First-principles data

Compound; Symmetry; Method; Remark; Effective mass of electrons [m₀]
Ca2AlNO2; #36; MS1; -; 0.37
CsRbOsO2F4; Cm; DFT-PBEsol; doubtful; 3.99
Y2ScNa3O6; #12; r²SCAN+D3(BJ); doubtful; 1.04
InGaAlP3; #20; DFT-PBEsol; -; 0.36
Ga2Al3N5; #160; DFT (r2SCAN); -; 0.26
ZnPb4Se2Te3; I-4m2; DFT-PBEsol; doubtful: the gap is so narrow that the bands may be inverted; 0.60
Mg2CdZnO4; #166; revTPSS; -; 0.24
Ba3HfZr2O9; #164; optB88-vdW; -; 0.51
RbVOCl4; #5; DFT (r2SCAN); doubtful; 3.36
LiAgSc2S4; #82; TASK; -; 1.16
Cs2SnCl4Br2; #12; vdW-DF2; -; 0.61
SrInGaSnO6; R3; r²SCAN+D3(BJ)-ATM; -; 0.25
SrV2PdS8; #147; r²SCAN+D3(BJ); -; 0.71
Ba3SrMg2S6; #8; DFT-PBEsol; -; 0.43
Hf2Sn3S10; #164; DFT (LDA); -; 0.50
Mg2SeTe; #166; MVS; -; 0.28
Sr2AlNbO6; #87; DFT (r2SCAN); doubtful; 0.95
Li3SbSe3S; Cm; vdW-DF3-opt2; doubtful; 0.66
Y2In2SeS5; #8; r²SCAN+D3(BJ); -; 0.22
CaBiSbTiO6; R3; DFT-PBEsol; -; 1.38
RbNaCa2AsSb; #99; DFT-PBEsol; doubtful; 0.51
Cu2Al2S2TeSe; #1; rSCAN; -; 0.23
Ca4As2ClI; #166; DFT (LDA); -; 0.40
K2CdSnBr6; #146; DFT (r2SCAN); -; 0.40